DFT results

A substitutional Ti impurity at the Cr site in chromium nitride (CrN) [#139] (1 in 16) was studied in r2SCAN+rVV10, where its substitution energy E<sub>sub</sub> equals -2.1 eV.
Within TM, a substitutional Mo impurity at the Nb site (next to 2 Au and 12 Nb) in Nb<sub>3</sub>Au<sub>2</sub> [#139] (1 in 15) (remark: doubtful: it includes the strain energy of another functional's geometry) is found to have a substitution energy E<sub>sub</sub> of 0.0 eV.
A substitutional Mo impurity at the Ru site in Ba<sub>2</sub>MgRuO<sub>6</sub> [#225] (1 in 4) was studied in GGA-PBEsol (remark: not the ground state), where its substitution energy E<sub>sub</sub> equals -5.0 eV.
Ge substituting for Ni in L12 Ni3Fe [Pm-3m] (1 in 24) was studied in PET-OMat-S (machine-learned potential), where its substitution energy E<sub>sub</sub> equals -0.2 eV.
Within GGA-PBEsol, a substitutional Pb impurity at the In site (10-fold site) in RhIn<sub>5</sub> [#140] (1 in 20) is found to have a substitution energy E<sub>sub</sub> of 0.5 eV.
Within r2SCAN+rVV10, a substitutional Pb impurity at the W site in Ba<sub>2</sub>WO<sub>5</sub> [#62] (1 in 4) (remark: doubtful: it includes the strain energy of another functional's geometry) is found to have a substitution energy E<sub>sub</sub> of 9.0 eV.
P substituting for O (next to 1 Cd and 3 Zn) in CdZn4O5 [I-4] (1 in 15) was studied in SevenNet-0 (machine-learned potential), where its substitution energy E<sub>sub</sub> equals 3.5 eV.
Within vdW-DF-cx, Si substituting for C (next to 3 Nb and 2 Ta) in TaNbC2 [P-6m2] (1 in 16) (remark: doubtful: it includes the strain energy of another functional's geometry) is found to have a substitution energy E<sub>sub</sub> of 3.2 eV.
Within GGA-PBEsol, a substitutional K impurity at the Rb site in ordered Cs<sub>0.75</sub>Rb<sub>0.25</sub>Br [#139] (1 in 5) is found to have a substitution energy E<sub>sub</sub> of 0.1 eV.
A substitutional Ti impurity at the Nb site (14-fold site) in Nb<sub>6</sub>CP<sub>2</sub> [#12] (1 in 18) was studied in r2SCAN+SOC, where its substitution energy E<sub>sub</sub> equals -0.4 eV.
N substituting for C in Zr3AlC2 MAX phase [P63/mmc] (1 in 16) was studied in GGA-PBEsol, where its substitution energy E<sub>sub</sub> equals -2.2 eV.
Within HSE, Y substituting for Sc in Sc2IrAl [Fm-3m] (1 in 16) is found to have a substitution energy E<sub>sub</sub> of 0.7 eV.
Cr substituting for V in AlB2-type VB2 [P6/mmm] (1 in 8) was studied in r²SCAN, where its substitution energy E<sub>sub</sub> equals 1.6 eV.
N substituting for O (3-fold site) in GdNbO4 [C2/c] (1 in 16) was studied in GAM (remark: doubtful: it includes the strain energy of another functional's geometry), where its substitution energy E<sub>sub</sub> equals 5.2 eV.
Within r2SCAN+SOC, a substitutional Zn impurity at the Al site (next to 4 Al, 2 Nb and 6 Ti) in Ti<sub>2</sub>NbAl<sub>3</sub> [#65] (1 in 18) (remark: doubtful: it includes the strain energy of another functional's geometry) is found to have a substitution energy E<sub>sub</sub> of 0.5 eV.
Within HSE, a substitutional Na impurity at the Nb site in niobium monosulfide (NbS) [#156] (1 in 18) (remark: doubtful: the cell isn't fully relaxed) is found to have a substitution energy E<sub>sub</sub> of -0.1 eV.
A substitutional Cu impurity at the Nb site in A15 Nb<sub>3</sub>Ir (1 in 24) was studied in HSE (remark: doubtful: it includes the strain energy of another functional's geometry), where its substitution energy E<sub>sub</sub> equals 1.6 eV.
A substitutional Se impurity at the P site in Sc<sub>8</sub>P<sub>3</sub>S<sub>4</sub>O [#166] (1 in 6) was studied in vdW-DF2 (remark: doubtful: it includes the strain energy of another functional's geometry), where its substitution energy E<sub>sub</sub> equals 0.4 eV.
A substitutional Y impurity at the Sc site (next to 4 As and 2 Se) in Sc<sub>5</sub>As<sub>2</sub>Se<sub>2</sub> [#64] (1 in 20) was studied in GGA-PBEsol, where its substitution energy E<sub>sub</sub> equals 0.5 eV.
A substitutional Cl impurity at the S site (5-fold site) in Ba<sub>2</sub>SiO<sub>2</sub>S<sub>2</sub> [#11] (1 in 8) was studied in PET-OMat-S (machine-learned potential), where its substitution energy E<sub>sub</sub> equals 0.6 eV.
Within r²SCAN, a substitutional Nb impurity at the Zr site in Ti<sub>4</sub>Zr<sub>2</sub>C<sub>5</sub> [#12] (1 in 6) is found to have a substitution energy E<sub>sub</sub> of 0.8 eV.
A substitutional Sb impurity at the Si site in TiSiC<sub>2</sub> [#186] (1 in 8) was studied in optB88-vdW (remark: doubtful: it includes the strain energy of another functional's geometry), where its substitution energy E<sub>sub</sub> equals 3.3 eV.
Within LDA, a substitutional Sb impurity at the P site in GaPO<sub>2</sub>S<sub>2</sub> [#1] (1 in 6) (remark: doubtful: it includes the strain energy of another functional's geometry) is found to have a substitution energy E<sub>sub</sub> of 2.8 eV.
Within GGA-PBEsol, a substitutional Ge impurity at the Ti site in Cr3Si-type Ti<sub>3</sub>Pt (1 in 24) is found to have a substitution energy E<sub>sub</sub> of -0.2 eV.
A substitutional Bi impurity at the S site (site 5 of 7) in Ta<sub>2</sub>W<sub>2</sub>S<sub>7</sub>Te [#156] (1 in 21) was studied in BEEF-vdW (remark: doubtful: it includes the strain energy of another functional's geometry), where its substitution energy E<sub>sub</sub> equals 2.2 eV.
A substitutional Al impurity at the Sn site in ScPdCuSn [#216] (1 in 8) was studied in OFR2 (remark: doubtful: it includes the strain energy of another functional's geometry), where its substitution energy E<sub>sub</sub> equals -0.2 eV.
Si substituting for Ge in MgGeAs2 [I-42d] (1 in 8) was studied in PBEsol+D3(BJ) (remark: doubtful: it includes the strain energy of another functional's geometry), where its substitution energy E<sub>sub</sub> equals -0.2 eV.
A substitutional Mg impurity at the Mo site (15-fold site) in pentamolybdenum trisilicide (Mo<sub>5</sub>Si<sub>3</sub>) [#15] (1 in 20) was studied in r²SCAN, where its substitution energy E<sub>sub</sub> equals 1.0 eV.
Within HSE, a substitutional Au impurity at the Pd site (4-fold site) in La<sub>2</sub>Pd<sub>3</sub>AgP<sub>4</sub> [#21] (1 in 9) is found to have a substitution energy E<sub>sub</sub> of 1.0 eV.
Within GGA-PBEsol, Br substituting for Cl in a sheet of LiO2Cl (1 in 8) is found to have a substitution energy E<sub>sub</sub> of 0.2 eV.
Nb substituting for Co (6-fold site) in Hf4Co7Ge6 [Im-3m] (1 in 14) was studied in r²SCAN, where its substitution energy E<sub>sub</sub> equals 0.3 eV.
Within HSE06+D3(BJ), a substitutional I impurity at the Te site in ZnSb<sub>2</sub>Te [#160] (1 in 7) (remark: doubtful: it includes the strain energy of another functional's geometry) is found to have a substitution energy E<sub>sub</sub> of 0.1 eV.